Calculated properties

Formula; Symmetry; Case; Method; Theoretical band gap [eV]
monoclinic O₈Si₃Ti; P2/m; -; HSE06; 2.79
hexagonal ScIr₂Al₃ intermetallic; P6/mmm; -; HSEsol; 0.00
CdHgZn2S4; Cm; +1.5% uniaxial strain along [010]; GW (G0W0 from HSE06); 2.38
trigonal InAlWO₆ (indium aluminum tungsten oxide); P3̄1c; -; BEEF-vdW; 2.49
BeCd2O3; Imm2; -2.4% biaxial strain in the (001) plane, other dimensions held; HSE06; 2.01
trigonal ordered Ba₀.₅Sr₀.₅AgP; P3̄m1; -1.2% biaxial strain in the (0001) plane; HSE06; 0.60
cubic MnFe₅ intermetallic; F4̄3m; at 5 GPa; HISS; 0.00
rhombohedral GeMgO₆Sc₂; R3̄; on the lattice of MgY2GeO6; HSE06; 6.19
orthorhombic ordered Sn₁.₅Si₁.₅Pb; Amm2; at 3 GPa; HSE06; 0.00
trigonal Al₆As₅Sb; P3m1; on the lattice of Ga6As5Sb; r²SCAN; 1.07
monoclinic BrTeTl₃; C2/m; on the lattice of Tl3TeCl; r²SCAN+rVV10; 0.65
tetragonal RbLiWO₄ (rubidium lithium tungsten oxide); I4̄; -2.4% uniaxial strain along [001]; HSE06; 6.44
monoclinic Cd₄Mg₂SSe₄Te; C2/m; -1.5% biaxial strain in the (001) plane; HSE06; 0.38
tetragonal KORb₅STe; P4mm; -; GW (G0W0 from HSE06); 2.20
monoclinic AuGeTe₄; C2/m; -; rev-vdW-DF2; 0.00
cubic CrCo₃ intermetallic; Pm3̄m; -; r²SCAN; 0.00